{"formula": "SiH2OC(CH3)(CHC(CH3)(O)) adsorbed on Ru(0001)", "xc": "rev-vdW-DF2", "remark": "this method missed its lab check", "formation energy (against CH4(g), H2O(g), SiH4(g) and H2(g)) [eV]": 1.44}
{"formula": "nitrogen-on-oxygen substitutional defect in InGaZnO₄ (amorphous, 270 K/ps cooling)", "case": "O site with Ga–O = 1.89 Å and Zn–O = 2.04, 2.04, 2.10 Å before defect formation, EF = E_CBM, chemical potentials from ½N₂ and ½O₂", "xc": "r²SCAN", "remark": "a learned potential made the glass; not checked against measurements, and a related check on crystals missed; one site in one model; may include the glass's own relaxation", "formation energy (charge +1) [eV]": 5.16, "formation energy (charge -1) [eV]": 4.29}